Calculated properties

1. clean AlAs(001) with the β form of the centred (4×4) reconstruction, reaction PH2C(CH3)3(g) → PHC(CH3)3* + H* (dissociative adsorption) at the two atoms of one dimer (bare As and bare As), central dimer of the block, 1.28 nm² supercell: RPBE//r2SCAN+rVV10 (remark: not checked against measurements; other bonds change too) reaction energy (from the separated reactants to the product) 1.64 eV
2. SiH3Cl* scission to SiH3* + Cl* on Si-terminated TaSi2 (10-12) precovered by 9.2 Cl nm⁻², lateral cell area: 1.53 nm²: rev-vdW-DF2 (remark: not checked against measurements; the surface itself rearranges; the layer rearranges into a lower form than its reference; the layer rearranges into a higher form than its reference, and a lower one may exist; an adsorbed state may be short-lived; the layer has a lower arrangement that the search missed; may include a further rebuilding of the surface; the layer is metastable) reaction energy (each species adsorbed separately) 1.31 eV
3. CHC(O)CHCO(ads) → CC(O)CHCO(ads) + H(ads) on the Rh(100) surface: r2SCAN+rVV10//rev-vdW-DF2 (remark: not checked against measurements) reaction energy (each species adsorbed separately) 0.02 eV
4. *SiBr3I → *SiBr2I + *Br on Mo5Si3(110) (Si-terminated): RPBE//rev-vdW-DF2 (remark: not checked against measurements) reaction energy (each species adsorbed separately) -1.01 eV
5. reaction cyclo[CCCCHCH]* → CCHCHCC* on Al-terminated D023-ZrAl3(110): RPBE//rev-vdW-DF2 (remark: not checked against measurements) reaction energy (each species adsorbed separately) 0.30 eV
6. dissociation of adsorbed CH3CH(CH2)NCHCH into adsorbed CH3CH(CH)NCHCH and H on Ni/Si-terminated NiSi(010) (b < a < c setting): optB88-vdW//rev-vdW-DF2 (remark: not checked against measurements) reaction energy (each species adsorbed separately) 0.53 eV
7. reaction SiH2I2* → SiH2I* + I* on Si-terminated PtSi(011) (axes b < a < c) precovered with 4.4 PF3 per nm², lateral cell area: 1.58 nm²: optB88-vdW//rev-vdW-DF2 (remark: not checked against measurements; the layer rearranges into a lower form than its reference; an adsorbed state may be short-lived; the surface itself rearranges; the layer rearranges into a higher form than its reference, and a lower one may exist; the layer has a lower arrangement that the search missed; the search may have missed a lower arrangement of the layer) reaction energy (each species adsorbed separately) -0.76 eV
8. the reaction CHCHCHCHC* → CCHCHCHC* + H* on Al/Cu-terminated θ-CuAl2(101): optB88-vdW//rev-vdW-DF2 (remark: not checked against measurements) reaction energy (each species adsorbed separately) 0.40 eV
9. GaN(0001) with F at three quarters of a monolayer relative to the top Ga layer, ligand transfer F* + Hacac → acac* + HF, which hands acac to a top Ga atom (originally bonded to 3 N and 3 F), A = 1.40 nm² per surface cell: HSE06-D3(BJ)//r2SCAN+rVV10 (remark: not checked against measurements; other bonds change too; the polar slab has an unscreened field) reaction energy (from the separated reactants to the separated products) -1.77 eV, reaction energy (from the separated reactants to the adsorbed products, before desorption) -3.00 eV, desorption energy of the gaseous product 1.22 eV
10. WO3 in non-crystalline form, reaction W-O + HBr → W-Br + H-O of one molecule with one W-O bond, for one 1.69 Å W–O bond taken as typical, the attacked W having 5 O neighbours and the leaving O having 1 W neighbours: PBE0-D3(BJ) on r2SCAN+rVV10 geometries (remark: the same calculation in r2SCAN+rVV10 missed its lab check on reaction energies; a learned potential made the glass; its cells are open ones, with large voids; the search is unsure in glasses with a metal; the attacked bond doesn't fully break) reaction energy (from the free gas and the empty glass, negative if favourable) -0.04 eV
11. the reaction CH3OH* → CH3O* + H* on Ru(0001) precovered with 1.3 cod per nm², 1.59 nm² cell, cod: 1,5-cyclooctadiene: r2SCAN+rVV10//rev-vdW-DF2 (remark: not checked against measurements) reaction energy (each species adsorbed separately) -0.79 eV
12. BF* + H* -> HF* + B* step on the Pt(111) slab: r2SCAN+rVV10//rev-vdW-DF2 (remark: not checked against measurements) reaction energy (each species adsorbed separately) 2.33 eV
13. amorphous MgAl2O4, reaction Mg-O + HF → Mg-F + H-O of one molecule with one Mg-O bond, at one 1.96 Å bond picked for a low transition state, with the attacked Mg bonded to 5 O, and the leaving O to 2 Al and 1 Mg at angles of 109° and 133° to the bond: r2SCAN on r2SCAN+rVV10 geometries (remark: the same calculation in r2SCAN+rVV10 missed its lab check on reaction energies; a learned potential made the glass; other bonds change too; the search is unsure in glasses with a metal; the attacked bond doesn't fully break) reaction energy (from the free gas and the empty glass, negative if favourable) -0.60 eV
14. Si0.5Ge0.5(100)-(2×1), with one F on each dimer atom, etch step F(g) → F (on its neighbour Ge), with none of the surface's bonds parted (the first reaction of F• near the Ge-Ge back bond of (*Ge)(*Si)GeF2; once the site has reacted with 1 F2), near the site: one Ge atom starts bonded to Si at 2.37, Ge at 2.43, Ge at 2.44, Ge at 2.45 Å, 1.22 nm² cell: RPBE//r2SCAN+rVV10 (remark: not checked against measurements; its electronic state is in doubt; one random arrangement of the alloy) reaction energy (from the separated reactants to the product) -2.61 eV
15. Si(100)-2×1 with the dangling bond of every dimer atom saturated by one H, etch step (*Si)2(*SiH)SiF + HF(g) + H2O(g) → (*Si)(*SiH)SiF2 + *SiH + H2O(g) (HF breaking the Si-Si back bond, with H2O as the proton's relay; doped with As; As in place of a subsurface Si, two bonds from the site), 1.18 nm² slab model: rev-vdW-DF2//r2SCAN+rVV10 (remark: not checked against measurements; a state is metallic, and so sensitive to the k-mesh; for very heavy doping, and the dopant's effect is uncertain by about 0.1 eV) reaction energy (from the separated reactants to the separated products) -0.63 eV, reaction energy (from the separated reactants to the adsorbed products, before desorption) -1.01 eV, desorption energy of the gaseous product 0.38 eV
16. hydroxylated α-phase Al2O3(0001) at 15.3 bridging OH per nm², reaction O-H* + O-Ga(OH)2* → (O)2Ga(OH)* + H2O (condensation; following O-H* + GaMe3 → O-GaMe2* + CH4 and then O-GaMe2* + H2O → O-GaMe(OH)* + CH4 and then O-GaMe(OH)* + H2O → O-Ga(OH)2* + CH4; the grafted Ga is bonded to one O and one OH of the surface), lateral cell size 1.37 nm²: RPBE//r2SCAN+rVV10 (remark: not checked against measurements) reaction energy (to the separated products) 0.66 eV, reaction energy (to the separated products, at the best site found) 0.05 eV, reaction energy (to the adsorbed products, before desorption) 0.34 eV, desorption energy of the gaseous product 0.32 eV